First-principles data

## SnSi11 in P3m1, -1.5% biaxial strain in the (0001) plane
DFT (r2SCAN) results
V/N: 21 Å³/atom

## Co3Ni2Si10 in C2/m
DFT (r2SCAN) results
electronic DOS in a window of about ±0.4 eV centered on the Fermi energy: 0.197 states/eV per atom

## Ga2Al3As5 in R3m
DFT (r2SCAN) results
formation energy: -0.6 eV per atom

## ordered Si0.5Sn0.5 in Pmma
DFT-PBE results
longest Sn–neighbour distance in the first coordination sphere: 2.796 angstrom

## ordered Ga0.25Al0.75P0.5As0.5 in Pm
LDA+SOC results
theoretical minimum direct band gap: 1.337 eV

## ordered In0.5Al0.5Sb in P-4m2
DFT (r2SCAN) results
lowest zone-center optical phonon frequency (negative if imaginary): 53.78 cm^-1

## ScTaO4 in Pc, -1% biaxial strain in the (010) plane
DFT-PBEsol results
V/N: 11 Å³/atom

## WTi2ZrN4 in P2/m
PET-OMat-S (machine-learned potential) results
V/N: 10 Å³/atom